Computed values

Lu3AsS2 (P-3m1) by PET-OMat-S (machine-learned potential) -> bulk modulus K 94 GPa
Se (C2/m), P = 2 GPa by LDA -> DOS within ~0.2 eV of E_F 0.578 states/eV per atom, average v_F 6.322 10⁵ m/s
Ca4Ag3AuSb4 (Imm2) by PBEsol -> lowest optical phonon frequency at Γ (imaginary shown as negative) -57.36 cm⁻¹
B4 MgSe, (11-20) in-plane biaxial strain of +1.5% by HSE06 -> calculated band gap E_g 3.54 eV; vs measured: unstrained MgSe (zincblende, F-43m): band gap 4.0 eV